Computed values

MACE-MPA-0 (machine-learned potential) predicts that HfNbN2 (space group P4/mmm) has a softest optical mode frequency at q = 0 (negative if unstable) of 28.33 cm^-1.
DFT (LDA) gives Ag3Cu3Sn2 (space group Pmm2) ((001) plane strained biaxially by -0.5%) an average volume per atom of 15.8 Å³/atom.
DFT (PBEsol) predicts that Zr2TiCrN4 (space group P2/m) (remark: doubtful: it includes the strain energy of another functional's geometry) has a ΔEf of -1.53 eV atom⁻¹.
DFT (PBEsol) gives wurtzite indium antimonide (remark: doubtful) a VRH shear modulus G of 18.80 GPa, a VRH Young's modulus of 49.19 GPa, a second-order elastic constant C11 of 69.23 GPa, a second-order elastic constant C12 of 35.02 GPa, a second-order elastic constant C13 of 22.87 GPa and a second-order elastic constant C33 of 84.62 GPa. When InSb (F-43m) is measured, the shear modulus is 23 GPa (isotropic average). When InSb (zincblende, F-43m) is measured, the Young's modulus is 61.9 GPa (isotropic polycrystal average).
DFT (PBEsol) predicts that WP2 (space group C2/m) (-1.5% biaxial strain in the (001) plane) has a near-Fermi-level density of states (DOS, window half-width ≈ 0.2 eV) of 0.263 states/eV per atom.
SevenNet-0 (machine-learned potential) predicts that NaBaSnBiO6 (space group F-43m) has an average volume per atom of 14.8 Å³/atom.
MACE-MPA-0 (machine-learned potential) gives Nb3Mo3C4 (space group P4mm) a ΔEf of -0.28 eV atom⁻¹.
rVV10 gives ScGe2GaSe5 (space group P3m1) a ΔEf of -0.67 eV atom⁻¹.
PET-OMAD-S (machine-learned potential) predicts that SnSi4C5 (space group R3m) ((10-10) plane strained biaxially by +1.2%) has an E_strained − E_unstrained of 4.653 meV per atom and a half-trace of the in-plane stress tensor (compression negative) of 5.341 GPa.
rev-vdW-DF2 predicts that H2NiO2 (space group P-3m1) (+1.5% biaxial strain in the (0001) plane) has a strain component in the direction normal to (0001) of -1.205 %.
DFT (LDA) predicts that CdS (space group P-6m2) has a Fermi velocity averaged over the Fermi surface of 4.420 10⁵ m/s and a total energy per atom referenced to the zinc-blende (B3) structure of 288.4 meV per atom.
DFT (PBEsol) predicts that Pd3Ru2NiSi3 (space group Pm) has a near-Fermi-level density of states (DOS, window half-width ≈ 0.2 eV) of 0.589 states/eV per atom.